Calculated properties

| formula | space group | case | functional | remark | result |
|---|---|---|---|---|---|
| Rb2ZrCl4Br2 | I4/m | - | r²SCAN+rVV10 | doubtful: it includes the strain energy of another functional's geometry | formation enthalpy -2.2 eV per atom |
| TaMoS2Se2 | - | isolated sheet | HSE06 | - | average DOS within approximately ±0.4 eV of the Fermi level 0.314 states/eV per atom |